We ran DFT-PBEsol on B1 YN (uniaxial strain ∥ [001]: +1.5%) and found that its ΔE vs. the undeformed cell is 2.880 meV/atom and its tension-positive uniaxial stress is 4.364 GPa.

When Lu₃InS₆ in R3, rhombohedral is calculated with DFT (r2SCAN), the V/N is 23 Å³/atom.

We ran PBEsol+DMFT on Mo2N in Pnnm and found that its long-time d-shell moment in the paramagnet (maximum over sites) is 0.107 Bohr magnetons, its maximum equal-time d-shell moment is 1.758 Bohr magnetons and its quasiparticle mass enhancement is 1.151.

When InAl₃N₃As in P3m1, trigonal is calculated with BEEF-vdW, the V/N is 15 Å³/atom.

We ran HSE06+D3 on C₂F₄ in P2₁/c, monoclinic (external pressure of 3 GPa) and found that its computed lowest direct bandgap is 6.840 eV.

We ran DFT-PBEsol on KNaNb₂O₆ in Pm, monoclinic (remark: without LO-TO splitting) and found that its maximum zone-center phonon frequency (no LO-TO splitting) is 848 cm⁻¹.

We ran r2SCAN+SOC on LaPd₄Cu in Cmmm, orthorhombic and found that its DOS near EF (about ±0.2 eV) is 0.424 states/eV per atom.

We ran PET-OMat-S (machine-learned potential) on Li₂MgSnSe₂Te₂ in C2, monoclinic and found that its bulk elastic modulus is 28 GPa.

When Sn₂SiC in P3m1, trigonal (uniaxial strain ∥ [0001]: -1%) is calculated with hybrid DFT (HSE06), the V/N is 21 Å³/atom.

When GaScIn₂N₄ in Cm, monoclinic ((100)-plane biaxial strain: -1%) is calculated with hybrid DFT (HSE06), the lowest zone-centre optic mode frequency (negative when imaginary) is 114.7 cm⁻¹.

We ran PET-OMAD-S (machine-learned potential) on AgZr₂Al in P4/mmm, tetragonal and found that its V/N is 19 Å³/atom.

We ran SOGGA on Cd2Hg4STe5 in P3m1 (+1.5% uniaxial strain along [1-100], other dimensions held) and found that its ΔE vs. the undeformed cell is 1.273 meV/atom and its tension-positive uniaxial stress is 0.938 GPa.

We ran DFT (r2SCAN) on Ga₄Al₃P₃Sb₄ in R3m, rhombohedral (+2.25% [0001]/[1-100] shear strain) and found that its lowest zone-centre optic mode frequency (negative when imaginary) is 32.09 cm⁻¹.

We ran DFT (r2SCAN) on RbKLaYO4 in P2/m and found that its ΔHf is -2.9 eV/atom.

We ran DFT (r2SCAN) on NaCa₂InCl₆ in R3, rhombohedral and found that its lowest zone-centre optic mode frequency (negative when imaginary) is 45.53 cm⁻¹, its mean electronic dielectric constant ε∞ is 2.948, its direction-averaged n(0) is 1.717 and its linear birefringence (e-ray index minus o-ray index) is -0.024.

We ran PET-OMAD-S (machine-learned potential) on AgRhSe2 in R-3m and found that its Voigt–Reuss–Hill shear modulus is 8.98 GPa, its VRH Young's modulus is 26.00 GPa, its elastic modulus C11 is 108.0 GPa, its elastic modulus C12 is 72.65 GPa, its elastic modulus C13 is 73.33 GPa and its elastic modulus C33 is 95.66 GPa.